First-principles data

Within r²SCAN+D3(BJ), a two-dimensional crystal of TiZrNTe2 (remark: doubtful) is found to have a work function of 4.53 eV.
a (11-20)-oriented α-Ti surface (film 7.3 angstroms in thickness) was studied in PBE, where its work function equals 3.20 eV. When Ti (P63/mmc) is measured, the work function is 4.33 eV (approximate).
Within optB86b-vdW, a (100) film of PdNiInSb (about 7 Å thick (on the ordered crystal's own axes), with Sn for the outermost In) is found to have a work function of 4.57 eV.
A phosphorus-for-tellurium substitution (PTe) (site 1 of 5) in a sheet of BiSb3SeTe5 (20% P substitution) was studied in PBEsol (remark: doubtful), where its work function equals 5.11 eV.
Within PBE, a (11-20)-oriented PtSeTe surface (space group P3m1, trigonal) (film 11.8 angstroms in thickness) is found to have a work function of 4.94 eV.
Within LDA, a sheet of Ta3VSe8 (space group C2/m) (1 layer) is found to have a work function of 5.21 eV.
A film, in (001) orientation, of ScSb (around 12 Å in thickness) was studied in PBEsol, where its work function equals 4.24 eV.
Within PBE, a (1 0 0)-oriented WTiO4 surface (space group I-4m2, tetragonal) (film 5.9 angstroms in thickness) is found to have a work function of 4.38 eV.
Within r2SCAN, a (0 0 1)-oriented PaC2 surface (space group I4/mmm, tetragonal) (film 12.2 angstroms in thickness) is found to have a work function of 4.47 eV.
Within PBEsol, a (0 1 0)-oriented W5Mo surface (space group Cmmm, orthorhombic) (film 6.7 angstroms in thickness) is found to have a work function of 4.93 eV.
Within PBE, the (001) surface of orthorhombic TiNiSi (space group Pnma) (10.5 Å film) is found to have a work function of 3.89 eV.
A film, in (100) orientation, of TaWMo (approximately 8 Å thick, indexed in the ordered unit cell, with Re on the outermost Mo sites) was studied in LDA, where its work function equals 3.87 eV.
The (11-20) surface of NiFe (space group R-3m) (8.7 Å film) was studied in PBEsol, where its work function equals 4.41 eV.
a (0 1 0)-oriented Cu2Al3 surface (space group C2/m, monoclinic) (film 4.4 angstroms in thickness) was studied in r2SCAN, where its work function equals 4.09 eV.
Within PBEsol, a two-dimensional crystal of NbWS4 (space group Cm, monoclinic) (1 layer thick) is found to have a work function of 5.92 eV.
a (1 1 0)-oriented Li2CuGe surface (space group F-43m, cubic) (film 8.5 angstroms in thickness) was studied in rSCAN, where its work function equals 4.10 eV.
Within PBEsol, a (10-10)-oriented NiAs-type CrTe surface (space group P63/mmc, hexagonal) (film 7.0 angstroms in thickness) is found to have a work function of 4.53 eV.
The (110) surface of MnNiAs (space group F-43m) (10.0 Å film) was studied in LDA, where its work function equals 4.52 eV.
A film, in (110) orientation, of HfRu (around 9 Å in thickness) was studied in vdW-DF-cx, where its work function equals 4.58 eV.
The (11-20) surface of VNbCN (space group P3m1) (4.4 Å film) was studied in PBE, where its work function equals 3.89 eV.
Within PBE, a film, in (11-20) orientation, of ordered Hf0.5Zr0.5 (~10 Å thick, outermost Hf replaced by Ga) is found to have a work function of 3.60 eV.
a (1 1 0)-oriented fcc In surface (film 11.8 angstroms in thickness) was studied in PBE, where its work function equals 3.89 eV. In experiments on In (I4/mmm), the work function is 4.2 eV.
Within r2SCAN, the (001) surface of RuCo5 (space group P2/m) (6.2 Å film) is found to have a work function of 5.10 eV.
Within PBEsol, the (11-20) surface of Nb4C3 (space group R-3m) (4.7 Å film) is found to have a work function of 3.77 eV.
Within PBE, the (001) surface of rock-salt HfC (space group Fm-3m) (9.3 Å film) is found to have a work function of 3.98 eV. Experiment gives HfC (Fm-3m) a work function of 3.47 eV (298 K).
Within PBE, a (10-10)-oriented Sc2InN3 surface (space group P-3m1, trigonal) (film 5.6 angstroms in thickness) is found to have a work function of 2.83 eV.
a (11-20)-oriented NiCuAl surface (space group P3m1, trigonal) (film 4.0 angstroms in thickness) was studied in PBE, where its work function equals 4.39 eV.
Within rVV10, a sheet of HfZrS3Te (space group Cm) (3 layers) (remark: doubtful) is found to have a work function of 5.14 eV.
Within optB88-vdW, the (010) surface of TiTaAl4 (space group Amm2) (5.8 Å film) is found to have a work function of 4.55 eV.
Within LDA, the (010) surface of WP2 (space group Cmc21) (16.8 Å film) is found to have a work function of 5.14 eV.
a (0 1 0)-oriented Ti3MoN2 surface (space group Imm2, orthorhombic) (film 4.1 angstroms in thickness) was studied in PBEsol, where its work function equals 3.34 eV.
a (0 1 0)-oriented AuAl surface (space group P21/m, monoclinic) (film 8.7 angstroms in thickness) was studied in LDA, where its work function equals 4.46 eV.